Relaxed structures from a DFT study of Ru(CH3C(O)CHC(CH2)O)(acac)2 adsorbed on Al/Ru-terminated RuAl(110)

They can include metastable forms and reference structures, such as a clean host or a free molecule. Learned potentials proposed many of the starting structures, and made any amorphous part.

A slab (Al56C15H20O6Ru57), relaxed in rev-vdW-DF2 with the first 56 atoms held:
154
Lattice="14.6617 0 0 -4.8872 12.0953 0 0 0 27.5" pbc="T T F"
Al 3.665 0 6
Al 10.996 0 6
Ru 1.222 0.864 6
Ru 8.553 0.864 6
Al 6.109 1.728 6
Al 13.44 1.728 6
Ru 3.665 2.592 6
Ru 10.996 2.592 6
Al 1.222 3.456 6
Al 8.553 3.456 6
Ru -1.222 4.32 6
Ru 6.109 4.32 6
Al 3.665 5.184 6
Al 10.996 5.184 6
Ru 1.222 6.048 6
Ru 8.553 6.048 6
Al -1.222 6.912 6
Al 6.109 6.912 6
Ru 3.665 7.776 6
Ru 10.996 7.776 6
Al 1.222 8.639 6
Al 8.553 8.639 6
Ru -1.222 9.503 6
Ru 6.109 9.503 6
Al -3.665 10.367 6
Al 3.665 10.367 6
Ru 1.222 11.231 6
Ru 8.553 11.231 6
Al 0 0 8.116
Al 7.331 0 8.116
Ru 4.887 0.864 8.116
Ru 12.218 0.864 8.116
Al 2.444 1.728 8.116
Al 9.774 1.728 8.116
Ru 0 2.592 8.116
Ru 7.331 2.592 8.116
Al 4.887 3.456 8.116
Al 12.218 3.456 8.116
Ru 2.444 4.32 8.116
Ru 9.774 4.32 8.116
Al 0 5.184 8.116
Al 7.331 5.184 8.116
Ru -2.444 6.048 8.116
Ru 4.887 6.048 8.116
Al 2.444 6.912 8.116
Al 9.774 6.912 8.116
Ru 0 7.776 8.116
Ru 7.331 7.776 8.116
Al -2.444 8.639 8.116
Al 4.887 8.639 8.116
Ru 2.444 9.503 8.116
Ru 9.774 9.503 8.116
Al 0 10.367 8.116
Al 7.331 10.367 8.116
Ru -2.444 11.231 8.116
Ru 4.887 11.231 8.116
Al 3.664 0.005 10.191
Ru 8.561 0.876 10.243
Al 6.117 1.727 10.216
Al 13.431 1.749 10.216
Ru 3.685 2.599 10.178
Ru 10.983 2.595 10.242
Al 1.234 3.46 10.179
Ru -1.21 4.336 10.223
Ru 6.107 4.305 10.216
Al 3.673 5.186 10.208
Ru 8.542 6.04 10.206
Ru 1.231 6.056 10.198
Al -1.223 6.918 10.21
Al 6.09 6.893 10.195
Ru 3.657 7.776 10.21
Ru 11.007 7.774 10.201
Al 1.214 8.637 10.199
Al 8.566 8.654 10.193
Ru -1.225 9.522 10.217
Ru 6.092 9.49 10.207
Al 3.669 10.367 10.205
Ru 1.209 11.216 10.179
Ru 8.558 11.258 10.25
Al 6.081 12.072 10.25
Ru 1.195 0.839 10.292
Al 8.543 3.464 10.252
Al 11.008 5.203 10.251
Al -3.656 10.363 10.265
Al 2.513 1.735 12.219
Al 9.773 6.955 12.249
Al 2.429 12.033 12.221
Ru 4.895 0.832 12.279
Ru 0.019 2.627 12.293
Ru 7.291 2.581 12.338
Al 4.878 3.436 12.337
Al 12.21 3.495 12.25
Ru 2.445 4.307 12.283
Al 0.013 5.205 12.297
Al 7.29 5.164 12.331
Ru 4.884 6.032 12.316
Ru 7.317 7.748 12.253
Ru 0.022 7.775 12.288
Al -2.401 8.62 12.27
Al 4.885 8.615 12.339
Ru 2.444 9.457 12.283
Ru 9.794 9.458 12.334
Al 0.028 10.347 12.324
Al 7.311 10.317 12.273
Ru 12.163 0.85 12.363
Al 9.754 1.794 12.358
Ru 9.722 4.418 12.428
Al 2.447 6.886 12.351
Al 14.569 0.016 12.479
Ru -2.433 6.071 12.463
Ru -2.386 11.199 12.514
Ru 4.864 11.171 12.492
O 8.875 1.509 13.975
O 9.87 10.917 13.969
C 8.805 0.138 14.224
O 0.188 1.431 14.174
C -3.44 10.902 14.339
O 11.997 0.719 14.41
Ru 13.01 2.511 14.444
C 10.805 4.421 14.619
C 9.397 4.644 14.623
C 11.77 5.537 14.585
C 5.152 11.485 14.603
C 2.059 0.105 14.673
H 6.669 0.235 14.705
C 1.345 1.307 14.82
H 2.159 3.27 14.794
O 11.23 3.19 14.902
C -1.519 5.395 14.937
H 9.048 5.641 14.903
H 11.334 6.498 14.887
H 8.792 3.817 15.002
O -0.86 4.256 14.967
H -3.505 8.832 14.954
C 2.717 11.898 15.105
H 3.006 0.055 15.214
C 11.165 0.105 15.167
H 4.885 10.619 15.222
H 2.583 10.812 15.212
H 0.28 6.534 15.296
C -3.138 9.798 15.333
H -1.227 7.498 15.367
C 1.872 2.493 15.544
H -2.058 9.721 15.521
C -0.776 6.527 15.602
H 7.772 0.258 16.099
H 2.755 2.245 16.145
H 1.091 2.951 16.169
H -3.651 10.014 16.288
C 11.368 0.214 16.64
H -0.81 6.37 16.695
H 12.425 0.404 16.879
H 10.772 1.064 17.019
H 6.133 11.402 17.152

A slab (Al56C15H20O6Ru57), relaxed in rev-vdW-DF2 with the first 56 atoms held:
154
Lattice="14.6617 0 0 -4.8872 12.0953 0 0 0 27.5" pbc="T T F"
Al 3.665 0 6
Al 10.996 0 6
Ru 1.222 0.864 6
Ru 8.553 0.864 6
Al 6.109 1.728 6
Al 13.44 1.728 6
Ru 3.665 2.592 6
Ru 10.996 2.592 6
Al 1.222 3.456 6
Al 8.553 3.456 6
Ru -1.222 4.32 6
Ru 6.109 4.32 6
Al 3.665 5.184 6
Al 10.996 5.184 6
Ru 1.222 6.048 6
Ru 8.553 6.048 6
Al -1.222 6.912 6
Al 6.109 6.912 6
Ru 3.665 7.776 6
Ru 10.996 7.776 6
Al 1.222 8.639 6
Al 8.553 8.639 6
Ru -1.222 9.503 6
Ru 6.109 9.503 6
Al -3.665 10.367 6
Al 3.665 10.367 6
Ru 1.222 11.231 6
Ru 8.553 11.231 6
Al 0 0 8.116
Al 7.331 0 8.116
Ru 4.887 0.864 8.116
Ru 12.218 0.864 8.116
Al 2.444 1.728 8.116
Al 9.774 1.728 8.116
Ru 0 2.592 8.116
Ru 7.331 2.592 8.116
Al 4.887 3.456 8.116
Al 12.218 3.456 8.116
Ru 2.444 4.32 8.116
Ru 9.774 4.32 8.116
Al 0 5.184 8.116
Al 7.331 5.184 8.116
Ru -2.444 6.048 8.116
Ru 4.887 6.048 8.116
Al 2.444 6.912 8.116
Al 9.774 6.912 8.116
Ru 0 7.776 8.116
Ru 7.331 7.776 8.116
Al -2.444 8.639 8.116
Al 4.887 8.639 8.116
Ru 2.444 9.503 8.116
Ru 9.774 9.503 8.116
Al 0 10.367 8.116
Al 7.331 10.367 8.116
Ru -2.444 11.231 8.116
Ru 4.887 11.231 8.116
Al 11.012 0.027 10.245
Ru 1.205 0.853 10.184
Ru 8.548 0.906 10.227
Al 6.072 1.686 10.22
Al 13.425 1.718 10.212
Al 1.23 3.455 10.21
Al 8.568 3.476 10.196
Ru -1.211 4.315 10.194
Al 3.675 5.182 10.219
Al 11.008 5.19 10.199
Ru 1.23 6.037 10.21
Al -1.214 6.904 10.211
Al 6.118 6.911 10.189
Ru 3.661 7.78 10.202
Ru 11.003 7.773 10.2
Al 1.209 8.62 10.201
Al 8.561 8.638 10.194
Ru -1.224 9.497 10.205
Ru 6.11 9.517 10.199
Al -3.662 10.363 10.205
Al 3.668 10.381 10.195
Ru 1.207 11.21 10.206
Ru 8.557 11.235 10.212
Al -1.215 12.09 10.223
Ru 3.68 2.592 10.258
Ru 10.979 2.605 10.259
Ru 6.137 4.299 10.267
Ru 8.557 6.026 10.255
Al 2.424 1.677 12.233
Al 2.464 12.025 12.23
Al 0.006 0.005 12.334
Ru 0.012 2.58 12.282
Ru 7.269 2.602 12.327
Al 12.252 3.44 12.281
Ru 2.401 4.362 12.323
Al -0.023 5.173 12.315
Ru 4.871 6.132 12.276
Ru 12.209 6.054 12.294
Al 2.421 6.916 12.336
Al 9.771 6.961 12.321
Ru 0.003 7.763 12.312
Ru 7.339 7.817 12.269
Al -2.439 8.635 12.335
Al 4.888 8.675 12.316
Ru 2.427 9.472 12.276
Ru 9.79 9.513 12.297
Al -0.016 10.336 12.329
Al 7.362 10.376 12.319
Ru -2.452 11.215 12.293
Ru 4.892 11.195 12.28
Al 9.739 1.716 12.382
Al 4.841 3.509 12.374
Ru 9.782 4.378 12.409
Ru 4.969 0.778 12.54
Ru 12.211 0.832 12.491
Al 7.298 5.244 12.505
O 4.041 3.52 14.117
O 9.805 1.6 14.316
O 6.681 2.449 14.287
C 6.044 1.211 14.425
Ru 8.584 3.28 14.445
C 11.183 1.595 14.527
O 7.355 4.928 14.532
H 4.873 5.865 14.484
C 11.786 0.307 14.597
O 10.185 4.464 14.578
H -2.279 5.924 14.57
C 4.619 1.262 14.737
C 3.776 2.391 14.74
H 7.864 0.075 14.837
H 6.214 11.567 14.784
H 1.678 2.79 14.953
C 11.858 2.786 15.01
C 11.395 4.076 15.042
H 5.986 7.182 14.985
H 12.744 0.228 15.118
C 6.854 0.227 15.25
H 4.23 0.402 15.287
C 5.541 6.229 15.314
H 1.462 11.348 15.307
H 12.87 2.619 15.386
C 12.231 5.238 15.452
C 2.516 2.388 15.551
C 6.603 5.211 15.564
H -1.437 4.935 15.803
H 2.26 1.387 15.92
H 11.724 5.848 16.216
H 4.905 6.398 16.192
H 6.978 0.636 16.269
H 2.66 3.066 16.411
O 8.527 3.029 16.505
C 6.771 4.646 16.827
C 7.716 3.681 17.249
H 6.107 5.03 17.601
C 7.807 3.348 18.716
H 7.77 2.257 18.849
H 8.782 3.685 19.101
H 7.012 3.82 19.304

A slab (Al56C15H20O6Ru57), relaxed in rev-vdW-DF2 with the first 56 atoms held:
154
Lattice="14.6617 0 0 -4.8872 12.0953 0 0 0 27.5" pbc="T T F"
Al 3.665 0 6
Al 10.996 0 6
Ru 1.222 0.864 6
Ru 8.553 0.864 6
Al 6.109 1.728 6
Al 13.44 1.728 6
Ru 3.665 2.592 6
Ru 10.996 2.592 6
Al 1.222 3.456 6
Al 8.553 3.456 6
Ru -1.222 4.32 6
Ru 6.109 4.32 6
Al 3.665 5.184 6
Al 10.996 5.184 6
Ru 1.222 6.048 6
Ru 8.553 6.048 6
Al -1.222 6.912 6
Al 6.109 6.912 6
Ru 3.665 7.776 6
Ru 10.996 7.776 6
Al 1.222 8.639 6
Al 8.553 8.639 6
Ru -1.222 9.503 6
Ru 6.109 9.503 6
Al -3.665 10.367 6
Al 3.665 10.367 6
Ru 1.222 11.231 6
Ru 8.553 11.231 6
Al 0 0 8.116
Al 7.331 0 8.116
Ru 4.887 0.864 8.116
Ru 12.218 0.864 8.116
Al 2.444 1.728 8.116
Al 9.774 1.728 8.116
Ru 0 2.592 8.116
Ru 7.331 2.592 8.116
Al 4.887 3.456 8.116
Al 12.218 3.456 8.116
Ru 2.444 4.32 8.116
Ru 9.774 4.32 8.116
Al 0 5.184 8.116
Al 7.331 5.184 8.116
Ru -2.444 6.048 8.116
Ru 4.887 6.048 8.116
Al 2.444 6.912 8.116
Al 9.774 6.912 8.116
Ru 0 7.776 8.116
Ru 7.331 7.776 8.116
Al -2.444 8.639 8.116
Al 4.887 8.639 8.116
Ru 2.444 9.503 8.116
Ru 9.774 9.503 8.116
Al 0 10.367 8.116
Al 7.331 10.367 8.116
Ru -2.444 11.231 8.116
Ru 4.887 11.231 8.116
Al 11.032 0.037 10.229
Ru 1.235 0.879 10.177
Al 13.427 1.729 10.229
Ru 3.663 2.571 10.219
Ru 11.013 2.617 10.2
Al 8.535 3.443 10.182
Al 1.219 3.451 10.212
Ru -1.215 4.32 10.208
Ru 6.096 4.322 10.196
Al 3.663 5.173 10.212
Al 11.019 5.211 10.194
Ru 1.213 6.036 10.198
Ru 8.564 6.054 10.202
Al -1.226 6.91 10.208
Al 6.098 6.892 10.247
Ru 3.655 7.753 10.218
Ru 11.001 7.795 10.211
Al 1.218 8.636 10.189
Al 8.562 8.634 10.246
Ru -1.233 9.496 10.182
Al 3.663 10.332 10.211
Al -3.667 10.373 10.216
Ru 8.543 11.228 10.25
Al -1.22 12.089 10.192
Ru 8.541 0.822 10.253
Al 6.092 1.732 10.26
Ru 6.125 9.508 10.253
Ru 1.25 11.256 10.305
Al 0.025 0.062 12.223
Al 9.769 1.83 12.213
Ru 9.787 4.368 12.245
Al 7.325 5.137 12.243
Al 4.9 8.596 12.239
Al -0.055 10.349 12.239
Al 2.403 1.748 12.336
Ru -0.021 2.611 12.304
Ru 7.304 2.643 12.318
Al 4.837 3.476 12.272
Al 12.219 3.495 12.337
Ru 2.416 4.318 12.29
Al -0.006 5.196 12.35
Ru -2.436 6.073 12.317
Al 2.436 6.886 12.296
Al 9.82 6.931 12.332
Ru 0.011 7.781 12.287
Al -2.414 8.66 12.341
Ru 2.458 9.467 12.318
Ru 9.833 9.49 12.327
Al 7.381 10.329 12.341
Ru -2.441 11.263 12.284
Ru 4.947 11.273 12.318
Ru 7.383 7.662 12.418
Ru 4.827 0.892 12.512
Ru 4.876 6.026 12.451
Al 2.52 12.083 12.51
Ru 12.127 0.935 12.565
O 7.223 1.241 13.97
O 8.283 10.312 14.018
O 2.36 10.751 14.161
C 5.871 1.222 14.335
O 5.186 11.614 14.287
Ru 4.262 9.676 14.398
C 10.998 0.541 14.459
C 5.33 6.591 14.574
C 7.749 7.327 14.585
C 6.358 7.652 14.556
C 8.455 11.426 14.695
C 0.428 11.994 14.675
C 12.417 0.39 14.765
H 9.352 1.927 14.841
O 6.017 8.923 14.801
C 1.204 10.832 14.825
H 5.722 5.612 14.878
H 8.015 6.308 14.878
H 0.496 8.827 14.875
H -4.094 11.111 14.929
H 5.87 3.292 14.951
C 3.992 6.821 14.998
O 3.407 7.99 15.032
H 8.415 8.101 14.973
H -0.515 12.001 15.223
H 12.801 1.231 15.349
C 10.333 1.657 15.261
C 5.532 2.315 15.33
H 10.962 2.555 15.307
H 3.587 4.736 15.422
H 2.139 5.788 15.392
H 4.45 2.359 15.516
C 9.71 11.485 15.514
C 0.746 9.644 15.591
C 3.2 5.731 15.673
H 0.149 0.402 15.88
H 1.553 9.252 16.229
H -0.143 9.871 16.191
H 10.155 1.285 16.288
H 6.052 2.115 16.285
H 9.582 10.811 16.38
H 3.267 5.878 16.766

A slab (Al56C15H20O6Ru57), relaxed in rev-vdW-DF2 with the first 56 atoms held:
154
Lattice="14.6617 0 0 -4.8872 12.0953 0 0 0 27.5" pbc="T T F"
Al 3.665 0 6
Al 10.996 0 6
Ru 1.222 0.864 6
Ru 8.553 0.864 6
Al 6.109 1.728 6
Al 13.44 1.728 6
Ru 3.665 2.592 6
Ru 10.996 2.592 6
Al 1.222 3.456 6
Al 8.553 3.456 6
Ru -1.222 4.32 6
Ru 6.109 4.32 6
Al 3.665 5.184 6
Al 10.996 5.184 6
Ru 1.222 6.048 6
Ru 8.553 6.048 6
Al -1.222 6.912 6
Al 6.109 6.912 6
Ru 3.665 7.776 6
Ru 10.996 7.776 6
Al 1.222 8.639 6
Al 8.553 8.639 6
Ru -1.222 9.503 6
Ru 6.109 9.503 6
Al -3.665 10.367 6
Al 3.665 10.367 6
Ru 1.222 11.231 6
Ru 8.553 11.231 6
Al 0 0 8.116
Al 7.331 0 8.116
Ru 4.887 0.864 8.116
Ru 12.218 0.864 8.116
Al 2.444 1.728 8.116
Al 9.774 1.728 8.116
Ru 0 2.592 8.116
Ru 7.331 2.592 8.116
Al 4.887 3.456 8.116
Al 12.218 3.456 8.116
Ru 2.444 4.32 8.116
Ru 9.774 4.32 8.116
Al 0 5.184 8.116
Al 7.331 5.184 8.116
Ru -2.444 6.048 8.116
Ru 4.887 6.048 8.116
Al 2.444 6.912 8.116
Al 9.774 6.912 8.116
Ru 0 7.776 8.116
Ru 7.331 7.776 8.116
Al -2.444 8.639 8.116
Al 4.887 8.639 8.116
Ru 2.444 9.503 8.116
Ru 9.774 9.503 8.116
Al 0 10.367 8.116
Al 7.331 10.367 8.116
Ru -2.444 11.231 8.116
Ru 4.887 11.231 8.116
Al 3.687 0.009 10.215
Ru 1.231 0.853 10.218
Ru 8.558 0.868 10.238
Al 6.092 1.725 10.223
Al 13.479 1.747 10.175
Ru 3.665 2.591 10.207
Al 1.223 3.444 10.215
Al 8.534 3.46 10.186
Ru 6.09 4.316 10.189
Al 3.654 5.183 10.197
Al 11.01 5.197 10.248
Ru 1.226 6.047 10.194
Ru 8.544 6.051 10.197
Al -1.23 6.905 10.21
Al 6.093 6.917 10.192
Ru 3.645 7.778 10.211
Ru 11.008 7.773 10.222
Al 1.226 8.64 10.214
Al 8.562 8.651 10.197
Ru -1.226 9.495 10.191
Ru 6.104 9.514 10.213
Al -3.675 10.358 10.2
Ru 1.24 11.236 10.245
Ru 8.548 11.246 10.221
Al 6.081 12.076 10.216
Ru 10.997 2.603 10.289
Ru -1.22 4.315 10.254
Al 3.672 10.36 10.297
Al 7.399 0.055 12.3
Ru 12.268 0.811 12.276
Al 2.51 1.69 12.293
Al 9.729 1.756 12.332
Ru 7.253 2.696 12.263
Al 12.293 3.375 12.338
Al 4.835 3.466 12.324
Ru 2.439 4.322 12.291
Al 0.016 5.185 12.285
Al 7.235 5.261 12.29
Ru 4.836 6.054 12.29
Al 2.416 6.913 12.338
Al 9.743 6.974 12.291
Ru -0.007 7.741 12.282
Ru 7.325 7.775 12.273
Al -2.42 8.605 12.333
Al 4.902 8.602 12.277
Ru 9.802 9.502 12.324
Al 0.01 10.31 12.269
Al 7.369 10.308 12.313
Ru -2.415 11.191 12.27
Al -4.836 12.068 12.347
Ru 4.91 0.87 12.356
Ru 0.088 2.547 12.426
Ru 9.613 4.431 12.361
Ru 12.111 6.039 12.449
Ru 2.442 9.471 12.478
Ru 4.955 11.157 12.546
O 12.501 4.418 13.896
O 1.725 12.06 13.96
O 10.097 2.221 14.106
C 9.49 3.46 14.325
H 7.478 2.58 14.388
C 11.532 5.208 14.419
C 1.728 10.731 14.351
Ru 11.482 0.665 14.497
C 10.142 4.737 14.464
C 2.948 10.003 14.538
H 9.589 9.324 14.583
C 4.366 10.437 14.565
O 4.674 11.758 14.575
C 0.316 2.817 14.672
H -0.397 10.732 14.838
C -0.535 1.696 14.927
H 1.368 2.692 14.944
C 8.154 3.25 14.995
H -0.107 3.781 14.963
H 9.5 5.466 14.971
H 1.093 0.282 15.148
C 0.007 0.361 15.052
O 12.844 1.927 15.142
H 2.798 9.077 15.105
O 7.732 11.218 15.077
H 7.623 4.189 15.198
H 5.002 8.457 15.174
H 6.307 9.678 15.217
C 9.035 11.302 15.225
H -1.684 6.535 15.321
C 0.563 10.385 15.256
H 0.5 9.304 15.442
C 5.241 9.51 15.387
C 9.696 9.983 15.49
C 12.005 6.082 15.557
H -3.899 10.087 15.72
H 11.281 6.883 15.764
H 8.296 2.689 15.937
H 0.711 10.913 16.215
H 9.18 9.447 16.301
H 12.11 5.463 16.468
H 5.022 9.7 16.454
